Computed values

MgZn5SiO8 (Immm) / DFT-PBEsol / lowest photon energy hν with α ≥ 10 μm⁻¹: 3.794 eV / reflectance (589 nm): 13.26 % / RI at 589 nm: 2.146 / Im(ñ) at 589 nm: 0.004 / RI at 193 nm: 2.003 / Im(ñ) at 193 nm: 0.690
SrCaP4O8 (Cm) / mBJ / lowest photon energy hν with α ≥ 10 μm⁻¹: 5.010 eV / reflectance (589 nm): 7.435 % / RI at 589 nm: 1.750 / Im(ñ) at 589 nm: 0.000 / RI at 193 nm: 1.906 / Im(ñ) at 193 nm: 0.270
MgGa2Te4 (P-42m) / DFT (LDA) / lowest photon energy hν with α ≥ 10 μm⁻¹: 1.778 eV / reflectance (589 nm): 32.59 % / RI at 589 nm: 3.484 / Im(ñ) at 589 nm: 0.753 / RI at 193 nm: 1.277 / Im(ñ) at 193 nm: 2.300
Sc2VAsO8 (Amm2) / rSCAN / lowest photon energy hν with α ≥ 10 μm⁻¹: 4.196 eV / reflectance (589 nm): 12.33 % / RI at 589 nm: 2.083 / Im(ñ) at 589 nm: 0.000 / RI at 193 nm: 2.189 / Im(ñ) at 193 nm: 1.014
WTeO6 (P-3) / GW (G₀W₀@PBE) / lowest photon energy hν with α ≥ 10 μm⁻¹: 3.608 eV / reflectance (589 nm): 17.75 % / RI at 589 nm: 2.456 / Im(ñ) at 589 nm: 0.000 / RI at 193 nm: 1.569 / Im(ñ) at 193 nm: 1.349
Ag3SnF7 (R3m) / DFT-PBEsol / lowest photon energy hν with α ≥ 10 μm⁻¹: 3.347 eV / reflectance (589 nm): 10.83 % / RI at 589 nm: 1.939 / Im(ñ) at 589 nm: 0.246 / RI at 193 nm: 1.773 / Im(ñ) at 193 nm: 0.447
Rb2TlPO4 (Imm2) / RS-DDH / lowest photon energy hν with α ≥ 10 μm⁻¹: 6.523 eV / reflectance (589 nm): 6.399 % / RI at 589 nm: 1.677 / Im(ñ) at 589 nm: 0.000 / RI at 193 nm: 2.186 / Im(ñ) at 193 nm: 0.055
SrCuSF (P4/nmm), -3.6% axial strain in the [001] direction / MS2 / lowest photon energy hν with α ≥ 10 μm⁻¹: 3.053 eV / reflectance (589 nm): 19.53 % / RI at 589 nm: 2.583 / Im(ñ) at 589 nm: 0.043 / RI at 193 nm: 2.172 / Im(ñ) at 193 nm: 0.832
BaPb2Te3 (P-3m1), +1% biaxial strain parallel to (0001) / DFT (LDA) / lowest photon energy hν with α ≥ 10 μm⁻¹: 1.734 eV / reflectance (589 nm): 53.57 % / RI at 589 nm: 5.785 / Im(ñ) at 589 nm: 1.950 / RI at 193 nm: 1.394 / Im(ñ) at 193 nm: 1.217
AuCuBi2O2S2 (P-4m2) / N12-SX / lowest photon energy hν with α ≥ 10 μm⁻¹: 2.086 eV / reflectance (589 nm): 35.48 % / RI at 589 nm: 3.874 / Im(ñ) at 589 nm: 0.509 / RI at 193 nm: 2.498 / Im(ñ) at 193 nm: 2.148
Y2Se3 (P-3m1) / HISS / lowest photon energy hν with α ≥ 10 μm⁻¹: 3.024 eV / reflectance (589 nm): 25.75 % / RI at 589 nm: 3.061 / Im(ñ) at 589 nm: 0.000 / RI at 193 nm: 2.231 / Im(ñ) at 193 nm: 2.118
chalcopyrite AgAlSe2 (I-42d), +1% uniaxial strain along [001] / DFT-PBEsol / lowest photon energy hν with α ≥ 10 μm⁻¹: 2.650 eV / reflectance (589 nm): 26.25 % / RI at 589 nm: 3.084 / Im(ñ) at 589 nm: 0.221 / RI at 193 nm: 2.024 / Im(ñ) at 193 nm: 2.078 [experiment: unstrained AgAlSe2 (chalcopyrite, I-42d): refractive index 2.47]
SrNiH6 (R-3m) / DFT-r2SCAN / lowest photon energy hν with α ≥ 10 μm⁻¹: 2.987 eV / RI at 589 nm: 2.474 / Im(ñ) at 589 nm: 0.000 / RI at 193 nm: 1.498 / Im(ñ) at 193 nm: 0.797
Sr2CrTaO6 (P4/mcc) / GW (G₀W₀@r2SCAN) (remark: not the ground state) / lowest photon energy hν with α ≥ 10 μm⁻¹: 4.336 eV / reflectance (589 nm): 13.66 % / RI at 589 nm: 2.172 / Im(ñ) at 589 nm: 0.000 / RI at 193 nm: 2.718 / Im(ñ) at 193 nm: 0.765
Cu2ZnSiS2Te2 (C2) / HSE12s / lowest photon energy hν with α ≥ 10 μm⁻¹: 2.781 eV / reflectance (589 nm): 26.45 % / RI at 589 nm: 3.113 / Im(ñ) at 589 nm: 0.115 / RI at 193 nm: 2.272 / Im(ñ) at 193 nm: 1.943
Ag2HgSiS2Te2 (Aem2) / DFT-HSE06 / lowest photon energy hν with α ≥ 10 μm⁻¹: 2.473 eV / reflectance (589 nm): 27.33 % / RI at 589 nm: 3.185 / Im(ñ) at 589 nm: 0.132 / RI at 193 nm: 2.135 / Im(ñ) at 193 nm: 1.721
Be2Zn2STe3 (Pmm2), under 2 GPa / DFT-HSE06 / lowest photon energy hν with α ≥ 10 μm⁻¹: 3.866 eV / reflectance (589 nm): 20.79 % / RI at 589 nm: 2.676 / Im(ñ) at 589 nm: 0.000 / RI at 193 nm: 2.730 / Im(ñ) at 193 nm: 2.788
Ba5Sb2OSe (P4/mmm) / TPSSh / lowest photon energy hν with α ≥ 10 μm⁻¹: 1.939 eV / reflectance (589 nm): 28.64 % / RI at 589 nm: 3.155 / Im(ñ) at 589 nm: 0.650 / RI at 193 nm: 1.578 / Im(ñ) at 193 nm: 1.623
LaNa3S3 (R-3) / r2SCANh / lowest photon energy hν with α ≥ 10 μm⁻¹: 4.463 eV / reflectance (589 nm): 12.45 % / RI at 589 nm: 2.090 / Im(ñ) at 589 nm: 0.000 / RI at 193 nm: 1.920 / Im(ñ) at 193 nm: 1.107
YScGa2N4 (I-4m2) / DFT-r2SCAN / lowest photon energy hν with α ≥ 10 μm⁻¹: 3.062 eV / reflectance (589 nm): 26.45 % / RI at 589 nm: 3.118 / Im(ñ) at 589 nm: 0.000 / RI at 193 nm: 2.521 / Im(ñ) at 193 nm: 2.003
Zr4Au4AlGa3 (P-43m), +2% uniaxial strain along [001] / DFT-PBEsol / lowest photon energy hν with α ≥ 10 μm⁻¹: 1.230 eV / reflectance (589 nm): 54.09 % / RI at 589 nm: 5.186 / Im(ñ) at 589 nm: 2.631 / RI at 193 nm: 1.527 / Im(ñ) at 193 nm: 2.043
Nb2O5 (Pnma) / DFT-HSE06 / lowest photon energy hν with α ≥ 10 μm⁻¹: 5.147 eV / reflectance (589 nm): 13.32 % / RI at 589 nm: 2.149 / Im(ñ) at 589 nm: 0.000 / RI at 193 nm: 2.646 / Im(ñ) at 193 nm: 1.339 [experiment: Nb2O5 (B, C2/c): refractive index 2.64 (at 632.8 nm)]
YGeTaO6 (P312), -3% (0001) biaxial strain, out-of-plane dimension fixed / mBJ / lowest photon energy hν with α ≥ 10 μm⁻¹: 5.917 eV / reflectance (589 nm): 9.893 % / RI at 589 nm: 1.918 / Im(ñ) at 589 nm: 0.000 / RI at 193 nm: 2.660 / Im(ñ) at 193 nm: 0.849
YSc3O6 (R-3) / DFT-r2SCAN / lowest photon energy hν with α ≥ 10 μm⁻¹: 4.986 eV / reflectance (589 nm): 12.12 % / RI at 589 nm: 2.068 / Im(ñ) at 589 nm: 0.000 / RI at 193 nm: 2.521
KNaZnCdSbAs (P3m1) / GW (G₀W₀@HSE06) / lowest photon energy hν with α ≥ 10 μm⁻¹: 1.804 eV / reflectance (589 nm): 29.69 % / RI at 589 nm: 3.275 / Im(ñ) at 589 nm: 0.598 / RI at 193 nm: 1.138 / Im(ñ) at 193 nm: 1.491
ScSiO (R-3m), on the lattice of YSiO / mBJ / lowest photon energy hν with α ≥ 10 μm⁻¹: 1.449 eV / reflectance (589 nm): 36.93 % / RI at 589 nm: 3.646 / Im(ñ) at 589 nm: 1.240 / RI at 193 nm: 1.972 / Im(ñ) at 193 nm: 1.885
2H-AgAlO2 / MS0 / lowest photon energy hν with α ≥ 10 μm⁻¹: 2.978 eV / reflectance (589 nm): 19.88 % / RI at 589 nm: 2.609 / Im(ñ) at 589 nm: 0.000 / RI at 193 nm: 0.816 / Im(ñ) at 193 nm: 1.028
Y5AgSe8 (I-4), +3.38% shear strain between [001] and [100] / N12 / lowest photon energy hν with α ≥ 10 μm⁻¹: 2.046 eV / reflectance (589 nm): 39.54 % / RI at 589 nm: 4.310 / Im(ñ) at 589 nm: 0.563 / RI at 193 nm: 1.712 / Im(ñ) at 193 nm: 2.226
BaSrAs2O6 (Cm) / DFT-HSE06 / lowest photon energy hν with α ≥ 10 μm⁻¹: 3.111 eV / reflectance (589 nm): 13.58 % / RI at 589 nm: 2.167 / Im(ñ) at 589 nm: 0.000 / RI at 193 nm: 2.069 / Im(ñ) at 193 nm: 0.460
TlTaF6 (R-3m) / DFT-r2SCAN / lowest photon energy hν with α ≥ 10 μm⁻¹: 6.086 eV / reflectance (589 nm): 6.094 % / RI at 589 nm: 1.656 / Im(ñ) at 589 nm: 0.000 / RI at 193 nm: 2.038 / Im(ñ) at 193 nm: 0.369
POCl3 (Pmn21), at 1.5 GPa / r2SCAN+D3(BJ) / lowest photon energy hν with α ≥ 10 μm⁻¹: 6.038 eV / reflectance (589 nm): 7.439 % / RI at 589 nm: 1.750 / Im(ñ) at 589 nm: 0.000 / RI at 193 nm: 2.189 / Im(ñ) at 193 nm: 0.264
rhombohedral AgBiSe2 (R-3m), under 1.5 GPa / DFT-HSE06 / lowest photon energy hν with α ≥ 10 μm⁻¹: 1.918 eV / reflectance (589 nm): 47.53 % / RI at 589 nm: 5.292 / Im(ñ) at 589 nm: 0.868 / RI at 193 nm: 0.975 / Im(ñ) at 193 nm: 1.566